r2SCAN run on HfO2:La (Pca2₁, 6.25% cation-site substitution, 1.56% of O sites vacant for charge balance), (111) film at +1% biaxial strain, one quasi-random Hf30La2O63 cell, single domain, axis 1 the long one and 3 along the polarization as counted from fluorite (remark: not checked against measurements) finished: effective piezoelectric coefficient d33,f of a clamped film along the film normal = -2.75 pm/V
r²SCAN+rVV10//rev-vdW-DF2 run on decomposition of adsorbed CHC to adsorbed CH and adsorbed atomic carbon on the Mo(111) surface (remark: not checked against measurements) finished: reaction energy E_rxn, non-interacting separate adsorbates = 0.49 eV
rev-vdW-DF2 run on amorphous SiO2 surface carrying 4.1 × 10¹⁴ OH/cm², band of the O-H stretch of OH bonded to Si (2 modes per cell) at the reacting site after the step O-H* + O-HfCl3* → (O)2HfCl2* + HCl (earlier: HfCl4 binds at O-H and loses Cl as HCl), 1.5 nm² cell (remark: one small patch, and a learned potential made the glass; the product may have lower forms) finished: mean length of the bonds involved in the stretch = 0.972 angstrom
B3LYP-D4/C-PCM with 12 explicit outer waters run on Al(C4H5O6)(H2O)4²⁺ (aq), octahedral, singlet, ligand bound by 1 alcohol OH and 1 carboxyl O, protonated at alcohol O, carboxyl O and coordinated alcohol O; ligand, in any protonation state: L-tartrate finished: mean Al–O_carboxyl distance = 1.904 angstrom, mean bond length from Al to the ligand's alcohol OH = 1.912 Å, average Al–Ow bond distance = 1.906 angstrom, number of H-bonds donated to outer-shell waters = 9, number of hydrogen bonds accepted from outer-sphere water molecules = 1
rev-vdW-DF2 run on NH2NH(a) → NH2(a) + NH(a) on the iridium (211) surface (remark: not checked against measurements) finished: reaction energy E_rxn, non-interacting separate adsorbates = -1.78 eV
ωB97X-D3(BJ) run on gaseous SiHFI2⁺, doublet, cation of: fluorodiiodosilane finished: E_ZPE = 0.372 eV, ω_min (harmonic) = 114 cm⁻¹, highest vibrational frequency in the harmonic approximation = 2369 cm⁻¹
HSE06 on r²SCAN+rVV10 geometries run on Y_Hf–V_O pair at the 180° domain wall lying in the (010) plane of the polar o-phase (Pca2₁) of HfO2, with the tetragonal pattern kept and the polar layers in register, charge +1, defect at (0, 0, 0) and (0.25, -0.25, 0.25) of the non-polar parent's cell, 3-fold O site, one defect per 53 Å² of wall (remark: not checked against measurements; the wall slides freely from some places; the wall is held partway through a step, so it depends on the defects' spacing; uncorrected for its images' field, which can attract the wall) finished: binding energy between defect and domain wall, Eb > 0 for attraction = 0.441 eV
ωB97M-V without VV10//ωB97X-D3(BJ) run on gaseous TiCpF2, name: (cyclopentadienyl)difluorotitanium (remark: not checked against measurements) finished: electronic contribution to the mean static polarizability = 11.9 Å^3